{"formula": "ZrPd2Au", "sg": "I4/mmm", "case": "at 10 GPa", "xc": "EAM (force field)", "lowest optical phonon at the zone centre (negative if imaginary) [cm⁻¹]": 105.4}
{"formula": "ordered MgAl0.5Ga1.5O4", "sg": "R-3m, #166", "case": "shear strain of +3% between the [11-20] and [1-100] directions", "xc": "PBEsol", "lowest optical phonon at the zone centre (negative if imaginary) [cm⁻¹]": 132.1, "mean electronic relative permittivity": 3.588, "long-wavelength refractive index (mean over directions)": 1.894}
{"formula": "ScZrP2", "sg": "R-3m", "xc": "HSE06", "lowest optical phonon at the zone centre (negative if imaginary) [cm⁻¹]": 178.6}
{"formula": "LaPdPb intermetallic", "sg": "P63mc, #186", "xc": "PET-OMAD-S (machine-learned potential)", "lowest optical phonon at the zone centre (negative if imaginary) [cm⁻¹]": 66.51}
{"formula": "HgCd3Se2Te2", "sg": "Amm2", "xc": "r2SCAN", "lowest optical phonon at the zone centre (negative if imaginary) [cm⁻¹]": 21.35, "mean lattice thermal conductivity at 300 K [W/(m K)]": 1.449, "mean lattice thermal conductivity at 300 K with a single isotope of each element [W/(m K)]": 1.458}
{"formula": "Hf2TiAg intermetallic", "sg": "P4/mmm, #123", "xc": "PET-MAD-S 1.6 (machine-learned potential)", "lowest optical phonon at the zone centre (negative if imaginary) [cm⁻¹]": 87.94}
{"formula": "strontium thorium bromide (SrThBr6)", "sg": "R-3, #148", "case": "same cell size and shape as SrThCl6", "xc": "PET-MAD-S 1.6 (machine-learned potential)", "lowest optical phonon at the zone centre (negative if imaginary) [cm⁻¹]": 31.91}
{"formula": "lanthanum aluminum oxide (La3AlO)", "sg": "Pm-3m, #221", "case": "shear strain of +3.38% between the [110] and [001] directions", "xc": "r2SCAN", "lowest optical phonon at the zone centre (negative if imaginary) [cm⁻¹]": 88.56}